Q: What does r²SCAN give for ScInTe3 (Pnma)?
A: The B0 is 21 GPa.

Q: What does r²SCAN give for Pd3Au7 (#12)?
A: The calculated E_gap is 0.00 eV.

Task: estimate the r²SCAN+rVV10 result for RuTe7S4O28 (#1).
Answer: B0 38 GPa

Task: estimate the r²SCAN result for TlBO2 (thallium metaborate) (#148).
Answer: shear modulus μ 7 GPa and elastic modulus 17 GPa